Simulation summary

formula, symmetry, system, functional, remark, surface energy [J/m^2]
FeRh2Pt intermetallic, I-4m2, "(100) surface, 5.7 Å slab", vdW-DF-C09, doubtful: it includes the strain energy of another functional's geometry, 2.97
hexagonal K3Bi, P63/mmc, "(0001) surface, 16.3 Å film", r²SCAN, -, 0.20
Sc3Zn2Ga intermetallic, P-3m1, "(11-20) surface, 4.7 Å slab", PBEsol, -, 1.48
sodium lithium cobalt hydride (Na2LiCoH6), Fm-3m, "(110) surface, 9.9 Å slab", SevenNet-l3i5 (machine-learned potential), -, 0.47
ScZn2 intermetallic, P6_3/mmc, "(10-10) surface, 9.0 Å slab", optPBE-vdW, doubtful: it includes the strain energy of another functional's geometry, 1.26
(001)-oriented SrGeN2 surface, P2_1/c, 7.9 Å slab, r²SCAN, -, 1.28
yttrium gold silicide (Y2AuSi2), P4/mbm, "(100) surface, 13.6 Å slab", PBEsol, -, 1.43
(001)-oriented CoPSe surface, Pbca, 5.5 Å slab, PET-OMat-S (machine-learned potential), -, 0.41
(100)-oriented ordered Mg0.4Cd0.4Hg0.2Te surface, Imm2, 4.6 Å slab, HSE06, -, 0.21
LaAu3Al3 intermetallic, Pmmn, "(010) surface, 10.6 Å slab", HSE06, doubtful: it includes the strain energy of another functional's geometry, 1.35
Sc2Zn3Al, P63/mmc, "(10-10) surface, 9.1 Å film", MS-B86bl, doubtful: it includes the strain energy of another functional's geometry, 1.34
(001)-oriented NP-LaPdSn surface, -, 15.8 Å slab, optB88-vdW, doubtful: it includes the strain energy of another functional's geometry, 1.36
Pd6NiAl2 intermetallic, Fmmm, "(010) surface, 10.3 Å slab", SOGGA, doubtful: it includes the strain energy of another functional's geometry, 1.79
hafnium titanium molybdenum nitride (HfTi2MoN4), P-3m1, "(11-20) surface, 4.4 Å slab", HSE06, doubtful: it includes the strain energy of another functional's geometry, 2.61
CoAg3Cu2 intermetallic, C2/m, "(110) surface, 10.3 Å slab", PET-OMat-S (machine-learned potential), -, 1.15
Ta5Mo2 intermetallic, I4/mmm, "(100) surface, 4.8 Å slab", PBEsol, -, 3.19